tetragonal Ti3Ru2(101) (space group P4/mmm), film thickness 9.0 Å by HSEsol (remark: doubtful: it includes the strain energy of another functional's geometry) → E_surf 3.09 J/m²
FeSi-type PtAl by r2SCAN+rVV10 → density of electronic states g(E) within roughly 0.4 eV on either side of the Fermi level 0.184 states/eV per atom
orthorhombic BeHg2Te3(100) (space group Cmc2_1), film thickness 19.6 Å by MACE-MPA-0 (machine-learned potential) → E_surf 0.08 J/m²
tiemannite (mercuric selenide), tin on the selenium site, x_Sn = 25% by rev-vdW-DF2 → computed E_gap (HOMO-LUMO) 0.000 eV
Sr4GeS5 (space group I4), neutral S vacancy (5-fold site), 40-atom cell by r²SCAN → computed E_gap (HOMO-LUMO) 1.251 eV
cubic Ca6HfS8 (space group Fm-3m) by r²SCAN → bulk modulus B 55 GPa
Ag2PdF4, (010) film, about 9 Å thick, orientation given in the ordered crystal's axes, with chlorine in place of the outermost fluorine by r²SCAN → ionisation energy 6.14 eV
rhombohedral CaY2Al9 (space group R-3m) by optB88-vdW → density of electronic states g(E) within roughly 0.4 eV on either side of the Fermi level 0.462 states/eV per atom
Ti2Mn8AlGa (space group P-4m2) by GGA-PBEsol → cell volume per atom 11.9 Å³/atom
CaIrNiP2 (space group I-4m2), Te substituting for P, 1 in 10 by HSE06 → substitution energy E_sub 0.79 eV
orthorhombic KTl (space group Cmce), neutral vacant potassium site (next to 6 K and 4 Tl), 24-atom simulation cell by ωB97X (remark: doubtful) → computed largest gap near EF 2.965 eV, computed E_gap (HOMO-LUMO) 2.965 eV
Sc5Cu4Al, (101) film, t_film ≈ 13 Å, surface ∥ parent {510}_cubic by HSE06 → density of electronic states g(E) within roughly 0.2 eV on either side of the Fermi level 0.468 states/eV per atom
tetragonal ordered Sr0.75Ca0.25F2 (space group I4/mmm), neutral vacant strontium site (site 2 of 2), 48-atom simulation cell by r²SCAN → net μ_spin per cell 2 Bohr magnetons, highest spin magnetic moment among all atomic sites 0.202 Bohr magnetons
TiW7 (space group P-4m2), Zr substituting for Ti, 1 in 4 by GGA-PBEsol → substitution energy E_sub 0.72 eV
tetragonal Hf2MnIn (space group P4/mmm) by vdW-DF-cx → density of electronic states g(E) within roughly 0.2 eV on either side of the Fermi level 0.380 states/eV per atom, mean magnitude of the group velocity on the Fermi surface 2.918 10⁵ m/s
orthorhombic ScTiCo4Ga6 (space group Amm2) by r²SCAN → θD from the mean sound velocity 330.7 K